First-principles data

Task: estimate the DFT (r2SCAN) result for Ba3Ca3Se5S (No. 8) (remark: doubtful).
Answer: electron effective mass 0.42 electron masses

Task: estimate the hybrid DFT (HSE06) result for Cs2GeP2 (No. 72) ((100) in-plane biaxial strain of -3.6%).
Answer: longest distance from Ge to its first shell of neighbours 2.339 Å and strain normal to the (100) plane 3.374 %

Task: estimate the Stillinger-Weber (force field) result for Hg2Zn3S3Se2 (No. 160) (remark: without LO-TO splitting).
Answer: highest zone-center phonon 449 cm⁻¹

Q: What does DFT (r2SCAN) give for TaNbW2B2 (No. 6)?
A: The volume is 14 Å³ per atom.

Q: What does DFT (LDA) give for Ta4Rh4Ga2BiSb (I-4) (remark: doubtful: it includes the strain energy of another functional's geometry)?
A: The formation energy is -0.4 eV per atom.

Task: estimate the HISS result for Rb2VF4 (No. 139).
Answer: volume 17 Å³ per atom

Q: What does hybrid DFT (HSE06) give for Ba2YZrO6 (No. 12)?
A: The calculated band gap is 0.0 eV.

Q: What does MS2 give for InB4N5 (Imm2)?
A: The electron effective mass is 0.50 electron masses.

Task: estimate the DFT (r2SCAN) result for CaSO4 (I41/amd).
Answer: shear modulus (Hill average) 38.51 GPa, Young's modulus (Hill average) 100.1 GPa, elastic constant C11 157.4 GPa, elastic constant C12 12.92 GPa and elastic constant C13 51.87 GPa
As measured, CaSO4 (anhydrite, Cmcm) has a shear modulus of 29.3 GPa (single crystal, 298 K, isotropic average) and a Young's modulus of 87 GPa.

Task: estimate the PET-MAD-S 1.6 (machine-learned potential) result for In4Al3N7 (No. 160).
Answer: elastic constant C44 60.28 GPa, Poisson's ratio (Hill average) 0.302, Vickers hardness (empirical estimate) 11.24 GPa, longitudinal speed of sound in a polycrystal 6.791 km/s, transverse speed of sound in a polycrystal 3.616 km/s and elastic Debye temperature 507.6 K

Task: estimate the optB88-vdW result for SnSi7 (No. 8).
Answer: calculated smallest direct gap 0.729 eV

Task: estimate the DFT (PBEsol) result for Ni5Al3 (No. 65) ((010) in-plane biaxial strain of +2%) (remark: without LO-TO splitting).
Answer: highest zone-center phonon 384 cm⁻¹